Computed values

| Compound | Space group | System | Method | Minimum N-Mo distance [angstrom] |
|---|---|---|---|---|
| cubic Mo | No. 229 | pair of substitutional aluminum (replacing molybdenum) and interstitial nitrogen atoms, supercell of 108 sites, pair distance 1.83 Å, 4 shared host neighbours, N with 5 neighbouring Mo | DFT (r2SCAN) | 1.96 |